At the GGA-PBE level, rutile germanium(IV) oxide [No. 136] (uniaxially strained by -0.8% along [100]) shows a me* of 0.21 m_0.

According to GLLB-SC, ordered Hf₀.₂₅Zr₀.₂₅Ti₀.₅O₂ [No. 8] (applied [010]–[100] shear of +1.12%) (remark: doubtful) has a me* of 2.86 m_0.

At the GGA-PBEsol level, ordered Ga₀.₅Al₀.₅P₀.₅Sb₀.₅ [No. 25] (remark: doubtful: the gap is so narrow that the bands may be inverted) shows a me* of 0.15 m_0.

According to PBE+D3(BJ), TiSnS₄ [No. 164] (+2.4% biaxial strain in (0001), no Poisson relaxation) has a me* of 0.78 m_0.

At the r2SCAN meta-GGA level, ZrGeSiO₆ [No. 3] shows a me* of 0.76 m_0.

According to TPSS, PbBi₂TiO₆ [No. 25] has a me* of 0.55 m_0.

According to GFN1-xTB (tight binding), ordered W₀.₂₅Mo₀.₇₅S₂ [No. 44] (biaxially strained by +2.4% in the (010) plane) (remark: doubtful: it relaxed to a cell whose proportions differ from the given one's by over 8%) has a me* of 0.78 m_0.

According to GGA-PBE, Sc3In2N5 [R-3m] (at 2 GPa) has a me* of 0.61 m_0.

According to GGA-PBE, Hf₂SiN₄ [No. 122] (fixed Ge₂SiN₄ cell) has a me* of 0.37 m_0.

At the GGA-PBEsol level, La₂ScAlO₆ [No. 87] (uniaxially strained by +1% along [100]) shows a me* of 0.68 m_0.

At the GGA-PBE level, MgTiO3 [R-3] (on the lattice of MnTiO3) (remark: doubtful) shows a me* of 3.61 m_0.

According to DFT-LDA, ScBiAl₂O₆ [No. 121] has a me* of 0.30 m_0.

According to TPSS, a two-dimensional structure of BiAsSe₂Te has a me* of 0.09 m_0.

At the GGA-PBEsol level, K3Sb2Cl9 [P321] shows a me* of 0.92 m_0.

At the GGA-PBEsol level, ZrWO₅ [No. 107] shows a me* of 0.43 m_0.

At the PBE+D3(BJ) level, ordered MoS₁.₂₅Se₀.₇₅ [No. 6] (biaxially strained by +0.8% in the (001) plane) (remark: doubtful) shows a me* of 0.58 m_0.

At the r2SCAN meta-GGA level, Ba₂TiSnO₆ [No. 123] (uniaxially strained by -1% along [001]) shows a me* of 0.39 m_0.

At the GGA-PBEsol level, InScZnO₄ [No. 160] (biaxially strained by -1.6% in the (112̄0) plane) shows a me* of 0.26 m_0.

At the GGA-PBEsol level, Mg₅CdO₆ [No. 12] (biaxially strained by -0.75% in the (001) plane) shows a me* of 0.32 m_0.

According to GGA-PBEsol, SiGe [P-6m2] (remark: doubtful: the gap is so narrow that the bands may be inverted) has a me* of 0.39 m_0.

At the optB86b-vdW level, ordered Sn₀.₅Si₀.₅O₂ [No. 5] (pressurized to 4 GPa) shows a me* of 0.53 m_0.

According to GGA-PBEsol, PbZnSSe [No. 156] has a me* of 0.63 m_0.

According to LAK, In₅AlAs₆ [No. 8] has a me* of 0.06 m_0.

At the GGA-PBEsol level, BaSrZrGeO6 [F-43m] shows a me* of 0.43 m_0.

At the GGA-PBE level, potassium hexabromoselenate(IV) [No. 225] (uniaxially strained by -1% along [110]) (remark: doubtful) shows a me* of 0.39 m_0.

At the GGA-PBEsol level, a two-dimensional structure of ordered Hf₀.₅Zr₀.₅S₂ (both in-plane lattice constants changed by -1%) (remark: doubtful) shows a me* of 0.42 m_0.

According to PBE+D3, a two-dimensional structure of Sn₃S₄Se₂ (+1.5% in-plane uniaxial strain perpendicular to the shortest lattice vector) has a me* of 0.35 m_0.

According to GGA-PBE, AlB4N5 [R3m] has a me* of 0.51 m_0.

At the DFT-LDA level, MgSn2ZnO4 [P4/nmm] (at 2 GPa) shows a me* of 0.42 m_0.

At the GGA-PBEsol level, LaFe₃B₄O₁₂ [No. 155] (biaxially strained by +1.5% in the (0001) plane) (remark: not the ground state; doubtful) shows a me* of 5.91 m_0.

According to DFT-LDA, Ga2S2Te [I41md] (+2.4% biaxial strain in the (001) plane, other dimensions held) (remark: doubtful) has a me* of 0.20 m_0.

At the GGA-PBE level, H₂ZrTeO₆ [No. 148] shows a me* of 1.11 m_0.